compound; case; method; remark; fluorine–tungsten bond length [angstrom]; height relative to the topmost heavy atom of the surface before adsorption [angstrom]
bare W(110); "F atom (in F3W; bonded to W) of the adsorbed product of the step WF4* → WF3* + F* (earlier: WF6 dissociates at its bond to F, then the fragment gives F to the face), coverage 0.88 per nm²"; r²SCAN+rVV10; the product may have lower forms; 1.90; 3.9